DFT results

When GaTlO2 (Ima2) is calculated with DFT-HSE06, the theoretical band gap is 3.12 eV.
We ran DD-r2SCANH with spin-orbit coupling on Ge2Po3O10 (P-1) and found that its theoretical band gap is 3.35 eV.
In the lab, SiC (P63mc) shows a band gap of 3.2 eV (2H). When 2H-SiC (P63mc) is calculated with an optimally tuned hybrid, the theoretical band gap is 3.48 eV.
We ran DFT-HSE06 on C22H3 (P-1) and found that its theoretical band gap is 0.00 eV.